- Mn₄AuS₈ (F4̄3m): r2SCAN mean Bader charge on manganese atoms 1.34 e, mean Bader charge on gold atoms 0.28 e, mean Bader charge on sulfur atoms -0.71 e
- BiZnF₅ (P2₁/c): r2SCAN mean Bader charge on bismuth atoms 2.26 e, mean Bader charge on zinc atoms 1.53 e, mean Bader charge on fluorine atoms -0.76 e
- NbNi2Ru (P4/mmm): r2SCAN mean Bader charge on niobium atoms 1.30 e, mean Bader charge on nickel atoms -0.33 e, mean Bader charge on ruthenium atoms -0.63 e
- C₁₆H₂₄N₆O₆S₂ (P1̄): r2SCAN+rVV10 mean Bader charge on carbon atoms 0.20 e, mean Bader charge on hydrogen atoms 0.27 e, mean Bader charge on oxygen atoms -1.41 e, mean Bader charge on nitrogen atoms -1.34 e, mean Bader charge on sulfur atoms 3.36 e